| Crystal | Case | Theory | Remark | Result |
|---|---|---|---|---|
| freestanding (101)-oriented rutile SnO$_{2}$ (P42/mnm) film 6 cation layers thick | with 1 HCl taken up on each face per 27 Å² cell | r2SCAN+rVV10 | not checked against measurements | mean interplanar spacing of cation planes 1 and 2 over both film surfaces, indexed from each surface inwards 2.636 Å; mean interplanar spacing of cation planes 2 and 3 over both film surfaces, indexed from each surface inwards 2.659 Å; mean interplanar spacing of cation planes 3 and 4 over both film surfaces, indexed from each surface inwards 2.651 Å |
| AlH$_{2}$Cl* → AlHCl* + H* on Ir(111) | - | harmonic transition-state theory on RPBE//rev-vdW-DF2 | a bond is so stretched that an adsorbate may be little more than its pieces | base-10 logarithm of the forward reaction rate constant in s⁻¹ at 200 °C 12.0; base-10 logarithm of the forward reaction rate constant in s⁻¹ at 300 °C 12.2; base-10 logarithm of the forward reaction rate constant in s⁻¹ at 400 °C 12.4; log10 of the backward rate constant in site⁻¹ s⁻¹ at 300 °C and unit coverages 12.5 |
| amorphous In-Ga oxide (In:Ga = 1:1) | O atom (neighbours Ga at 1.87 Å (which has 4 O), Ga at 1.89 Å (5 O), In at 2.02 Å (5 O)), defect-free, quenched sample 3, 1 eV broadening, energy scale calibrated to ZnO's measured peak | LAK with a full core hole on r2SCAN geometries | such values missed their lab check; a learned potential made the glass | position of the 5th of 5 absorption peaks at the O K edge 547.1 eV |
| cleavage of the Ge–Cl bond in Ge(OH)$_{3}$-Cl by aqueous HF | 3 further explicit waters, etchant at 1 mol/L, associative path | DLPNO-CCSD(T)/CBS//B3LYP-D4 plus ωB97M-V/SMD solvation | this method missed its lab check; in ωB97M-V/SMD it lies below a neighboring minimum, so is no barrier from that side | G$_{rel}$ of the 3rd TS (Ge–Cl bond scission with H transfer, T = 25 °C, zero at isolated reactants) 32.7 kJ mol⁻¹ |
| gaseous GeFI3⁺ | doublet, cation of: fluorotriiodogermane | ωB97X-D3(BJ) | - | distance between Ge and F 1.703 Å; shortest distance from the central germanium atom to a ligand iodine atom 2.398 Å; longest centre–ligand distance r$_{max}$(Ge–I) 2.502 Å; minimum F-Ge-I angle 108 deg; maximum F-Ge-I angle 115 deg; I-Ge-I bond angle (min.) 80 deg |
| bare C54-TiSi2(001) | C atom (bonded to 3 H and N; one of 6 alike) of intact adsorbed HfCp(NMe2)3, coverage 0.64 per nm² | RPBE ΔSCF on r2SCAN+rVV10 geometries | not checked against measurements; the thin slab distorts; the surface is metastable, as it has a lower form; partly dissociated, with a bond stretched by over 18%; the hole is probably overscreened in this small cell; a charge-transfer final state, so the main line may lie higher | work-function-corrected C 1s BE shift (adsorbate-free surface Φ added) relative to C coordinated to 3 H and one N in tris(dimethylamino)cyclopentadienylhafnium vapor -0.99 eV |
| the gas-phase ligand exchange Mo(CH2CHCH2)Cp(CO)2 + Zn(C2H5)2 → Mo(C2H5)Cp(CO)2 + Zn(CH2CHCH2)(C2H5) | - | transition-state theory with Eckart tunneling on ωB97M-V//ωB97X-D3(BJ) | not checked against measurements | log10 per-collision reaction probability (HPL, 100 °C) -23.3; log10 per-collision reaction probability (HPL, 200 °C) -19.8; log10 per-collision reaction probability (HPL, 300 °C) -17.6; log10 per-collision reaction probability (HPL, 400 °C) -16.0 |
| α-cristobalite SiO$_{2}$(101) slab with single (Q3) silanols at a coverage of 4.9 nm⁻² | surface O atom (bonded to Si, and to Hf of the adsorbate; 0.3 Å below the adsorbate-free surface's top heavy atom) beside the adsorbed product of the step O-Hf(NEtMe)3* + NH3 → O-Hf(NH2)(NEtMe)2* + HNEtMe (earlier: Hf(NEtMe)4 binds at O-H and loses NEtMe as HNEtMe), coverage 0.61 per nm² | r2SCAN+rVV10 | the product may have lower forms | d(O–Si) 1.59 Å; bond length between surface O and adsorbate Hf 1.98 Å |